DFT results

crystal & case & functional & remark & result \\
\hline
atomic N adlayer on the Si/Ti-terminated C54-TiSi$_{2}$(131) surface (a < b < c) & cell cross-section 1.11 nm^2 & r2SCAN+rVV10//rev-vdW-DF2 & not checked against measurements; the surface itself rearranges; lies above a mixture of thinner and denser layers in rev-vdW-DF2; may be far too high, as forms that rebuild the surface were set aside & mean formation energy per adsorbate (15.4 per nm², against N2(g)) -1.32 eV \\
Mo(111) slab with a NH adsorbate layer & cell cross-section 1.2 nm^2 & rev-vdW-DF2 & the surface itself rearranges & mean formation energy per adsorbate (9.2 per nm², against NH3(g) and H2(g)) -0.84 eV; mean formation energy per adsorbate (11.6 per nm², against NH3(g) and H2(g)) -0.75 eV; mean formation energy per adsorbate (12.5 per nm², against NH3(g) and H2(g)) -0.65 eV; mean formation energy per adsorbate (17.5 per nm², against NH3(g) and H2(g)) -0.26 eV; mean formation energy per adsorbate (19.1 per nm², against NH3(g) and H2(g)) -0.14 eV \\
pentane-2,4-dionate on the Rh(211) surface & 1.78 nm² cell, acac: acetylacetonate & RPBE//rev-vdW-DF2 & not checked against measurements; a forced packing, past saturation & mean formation energy per adsorbate (4.5 per nm², against CH4(g), H2O(g) and H2(g)) 7.61 eV \\
Ir(211) slab with a CH$_{3}$O adsorbate layer & cell cross-section 1.09 nm^2 & optB88-vdW//rev-vdW-DF2 & the surface itself rearranges & mean formation energy per adsorbate (12.8 per nm², against CH4(g), H2O(g) and H2(g)) 1.53 eV \\
adlayer of MoCp on Si-terminated hexagonal MoSi2(10-11) & cell cross-section 1.78 nm^2 & r2SCAN+rVV10//rev-vdW-DF2 & not checked against measurements; the surface itself rearranges; may be far too high, as forms that rebuild the surface were set aside & mean formation energy per adsorbate (3.9 per nm², against Mo(s), CH4(g) and H2(g)) 5.23 eV \\
pentane-2,4-dionate on the Ru(0001) surface & 1.59 nm² cell, acac: acetylacetonate & RPBE//rev-vdW-DF2 & not checked against measurements & mean formation energy per adsorbate (0.6 per nm², against CH4(g), H2O(g) and H2(g)) 6.29 eV; mean formation energy per adsorbate (1.3 per nm², against CH4(g), H2O(g) and H2(g)) 6.41 eV; mean formation energy per adsorbate (1.9 per nm², against CH4(g), H2O(g) and H2(g)) 6.39 eV; mean formation energy per adsorbate (2.5 per nm², against CH4(g), H2O(g) and H2(g)) 6.63 eV; mean formation energy per adsorbate (3.1 per nm², against CH4(g), H2O(g) and H2(g)) 6.66 eV; mean formation energy per adsorbate (3.8 per nm², against CH4(g), H2O(g) and H2(g)) 7.15 eV \\
an adlayer of CH3CH(CH3)O on Si/Ti-terminated Ti5Si3(0001) & 1.44 nm² cell & r2SCAN+rVV10//rev-vdW-DF2 & not checked against measurements; run without spin, with rev-vdW-DF2's change with spin added & mean formation energy per adsorbate (2.1 per nm², against CH4(g), H2O(g) and H2(g)) -0.52 eV \\